Simulation summary

formula & space group & case & functional & formation energy [eV] \\
\hline
Rh2PdSi2 & #127 & neutral Pd monovacancy, 30-atom cell, μ_i = μ_i(pure element) & PBEsol & 1.40 \\